Simulation summary

When a kink in the densely packed steps, which alternate between type A and type B, on the (0001) facet of hexagonal Ru (space group P6₃/mmc, #194) (A/B step average, obtained from the unreconstructed kinked (-1 4 -3 25) surface with 8.3 Å terraces and a kink every 9.4 Å) is calculated with RPBE on rescaled PBEsol geometries (remark: the same calculation in r2SCAN+rVV10 missed its lab check), the energy cost of forming a single kink is 273 meV, the estimated mean kink–kink distance for noninteracting thermal kinks at T = 25 °C is 5500 nm, the estimated mean kink–kink distance for noninteracting thermal kinks at T = 200 °C is 110 nm and the estimated mean kink–kink distance for noninteracting thermal kinks at T = 400 °C is 15 nm.

When a kink in the A-type step on the (111) surface of cubic Cu (space group Fm-3m, #225) (modeled as a stepped and kinked (15 13 23) surface, not reconstructed, inter-kink distance = 11.4 Å, terrace width = 8.3 Å) is calculated with RPBE on rescaled PBEsol geometries (remark: the same calculation in r2SCAN+rVV10 missed its lab check; not converged with the slab's thickness or the k-mesh), the energy cost of forming a single kink is 112 meV, the estimated mean kink–kink distance for noninteracting thermal kinks at T = 25 °C is 9.9 nm, the estimated mean kink–kink distance for noninteracting thermal kinks at T = 200 °C is 2.2 nm and the estimated mean kink–kink distance for noninteracting thermal kinks at T = 400 °C is 1.1 nm.

We ran r2SCAN+rVV10 on rescaled PBEsol geometries on a kink site on a step edge running along [1-11] on the (110) face of cubic Mo (space group Im-3m, #229) (unreconstructed, from vicinal (13 11 -4) and (11 7 -2) surfaces, kink spacings 9.0 and 7.2 Å, terrace widths 9.2 and 8.6 Å, averaged over the two kink types) (remark: this method missed its lab check) and found that its energy cost of forming a single kink is 317 meV, its estimated mean kink–kink distance for noninteracting thermal kinks at T = 25 °C is 31000 nm, its estimated mean kink–kink distance for noninteracting thermal kinks at T = 200 °C is 320 nm and its estimated mean kink–kink distance for noninteracting thermal kinks at T = 400 °C is 32 nm.

We ran r2SCAN+rVV10 on rescaled PBEsol geometries on a kink in the A-type step on the (111) surface of cubic Rh (space group Fm-3m, #225) (from the unreconstructed (9 7 13) vicinal surface, kink spacing 6.7 Å, terrace width 8.9 Å) (remark: this method missed its lab check) and found that its energy cost of forming a single kink is 212 meV, its estimated mean kink–kink distance for noninteracting thermal kinks at T = 25 °C is 500 nm, its estimated mean kink–kink distance for noninteracting thermal kinks at T = 200 °C is 24 nm and its estimated mean kink–kink distance for noninteracting thermal kinks at T = 400 °C is 5.4 nm.

When a kink in the step along [011] on the (100) surface of Ir (space group Fm-3m) (unreconstructed, from the vicinal (11 -2 1) surface with kinks 8.1 Å apart and terraces 9.9 Å wide) is calculated with RPBE on rescaled PBEsol geometries (remark: the same calculation in r2SCAN+rVV10 missed its lab check), the energy cost of forming a single kink is 235 meV, the estimated mean kink–kink distance for noninteracting thermal kinks at T = 25 °C is 1300 nm, the estimated mean kink–kink distance for noninteracting thermal kinks at T = 200 °C is 43 nm and the estimated mean kink–kink distance for noninteracting thermal kinks at T = 400 °C is 8.0 nm.